Computed values

scalar-relativistic r2SCAN predicts that an isolated system of one neutral potassium atom and one neutral bromine atom (lowest electronic state found, relative to the separated-atom limit) (remark: not checked against measurements) has an interaction potential at an internuclear distance of 0.2 Å of 12078.9 eV, an interaction potential at an internuclear distance of 0.25 Å of 7374.5 eV, an interaction potential at an internuclear distance of 0.3 Å of 4801.1 eV, an interaction potential at an internuclear distance of 0.35 Å of 3311.6 eV, an interaction potential at an internuclear distance of 0.4 Å of 2387.7 eV and an interaction potential at an internuclear distance of 0.45 Å of 1726.5 eV.